crystal  case  functional  remark  result
Si(111) covered by 1 ML H (one per top Si atom)  etch step (*Si)GeCl3 + Cl(g) → *Si• + GeCl4(g) (Cl• breaking the last Ge-Si back bond, from the Ge side), 1.15 nm² cell  HSE06-D3(BJ)//r²SCAN+rVV10  not checked against measurements; its electronic state is in doubt; without the halogen atom's spin-orbit coupling  energy change from the separated reactants to the products as adsorbed, desorption not included -1.17 eV
loss of one N atom from adsorbed NHN to the Mo(321) surface, leaving NH* and N*  -  r²SCAN+rVV10//rev-vdW-DF2  not checked against measurements  reaction energy at infinite separation of the adsorbed species -2.43 eV
the reaction HCOOH* + F* → HCOO* + HF* on Rh(111)  -  rev-vdW-DF2  not checked against measurements  reaction energy at infinite separation of the adsorbed species -0.41 eV
NH₂NH* dissociation into NH₂* and NH* on Ir(111)  -  optB88-vdW//rev-vdW-DF2  not checked against measurements  reaction energy at infinite separation of the adsorbed species -1.07 eV
TaBr₅* + Si* -> TaBr₄* + SiBr* step on the Si-terminated TaSi₂(10-12) slab  -  r²SCAN+rVV10//rev-vdW-DF2  this method puts whole depositions too far uphill  reaction energy at infinite separation of the adsorbed species -0.77 eV
OH-terminated amorphous HfO₂ (6.7 OH nm⁻²)  reaction O-[C3H9Si]* + MoO2Cl2 → O-MoOCl2(O[C3H9Si])* at a full inhibitor layer of (dimethylamino)trimethylsilane (bound by SiMe3(NMe2) + H* → SiC3H9* + C2H7N; 2.5 per nm²), 1.19 nm² cell  r²SCAN+rVV10  not checked against measurements; one patch of a glass that a learned potential made  reaction energy from the separated reactants to the adsorbed products -1.06 eV
the reaction CH3CC* → CH3* + C2* on Al-terminated RuAl(100)  -  r²SCAN+rVV10//rev-vdW-DF2  not checked against measurements  reaction energy at infinite separation of the adsorbed species 0.17 eV
the reaction CH3C(C)C(CH)O* → CH3C(C)CO* + CH* on Ru(0001)  -  rev-vdW-DF2  not checked against measurements  reaction energy at infinite separation of the adsorbed species -0.62 eV
pristine Cu(111)  reaction Hf(NO3)4 → HfN4O12* (with its ring open) at a full inhibitor layer of butanethiol (bound by BuSH → C4H9S* + ½ H2; 6.1 per nm²), less one molecule per cell,, 1.48 nm² cell  r²SCAN+rVV10  not checked against measurements; the inhibitors move aside, over an unknown barrier  reaction energy from the separated reactants to the adsorbed products -1.21 eV
MoO₂(HBr)(NH₂)Br* → MoO₂(NH₂)Br* + HBr* on the Mo/N-terminated β-Mo₂N(001) surface  -  optB88-vdW//rev-vdW-DF2  this method puts whole depositions too far uphill  reaction energy at infinite separation of the adsorbed species -0.24 eV
a-SiO₂ (normal density, bond-switching model)  reaction Si-O + HF → Si-F + H-O of one molecule with one Si-O bond, at one 1.63 Å bond picked as typical, with the attacked Si bonded to 4 O, and the leaving O to 2 Si at an angle of 130° to the bond  r²SCAN+rVV10  this method missed its lab check on reaction energies; the glass is a bond-switching model  reaction energy ΔE referenced to the isolated molecule and the bare glass, negative if favorable -0.15 eV
the reaction chain-C6* → 2 CCC* on Ni-terminated δ-Ni2Si(100) (axes b < a < c)  chain-C6: a chain of bare carbon atoms  RPBE//rev-vdW-DF2  not checked against measurements  reaction energy at infinite separation of the adsorbed species 1.26 eV
H transfer from adsorbed CH₃CH₂CH₂CH to the Ni/Si-terminated NiSi(010) surface (unit cell with b < a < c) to give CH₃CH₂CH₂C* and H*  -  r²SCAN+rVV10//rev-vdW-DF2  not checked against measurements  reaction energy at infinite separation of the adsorbed species 0.13 eV
a-Si₃N₄ with an areal density of 4.3 per nm² for NH₂ and 4.3 per nm² for NH  reaction N-H* + RuCpEt(CO)2 → N-Ru(C5H5)(CO)2* + C2H6 (RuCpEt(CO)2 = dicarbonyl(cyclopentadienyl)(ethyl)ruthenium), 1.16 nm² cell  r²SCAN+rVV10  not checked against measurements; its edge-sharing tetrahedra may be unusually reactive; one patch of a glass that a learned potential made; the slab has a lower form  reaction energy from the separated reactants to the adsorbed products 0.61 eV; reaction energy from the separated reactants to the separated products 0.97 eV; ΔEr for non-interacting reactants going to non-interacting products, with the surface annealed 0.62 eV; desorption energy of the gaseous by-product 0.36 eV
loss of one H atom from adsorbed CH₃CH₂CHC to the Co(0001) surface, leaving CH₃CHCHC* and H*  -  r²SCAN+rVV10//rev-vdW-DF2  not checked against measurements  reaction energy at infinite separation of the adsorbed species -0.10 eV
AlClF₂(a) → AlClF(a) + F(a) on the Al-terminated (110) face of Al₃Ti  -  r²SCAN+rVV10//rev-vdW-DF2  this method puts whole depositions too far uphill  reaction energy at infinite separation of the adsorbed species 0.56 eV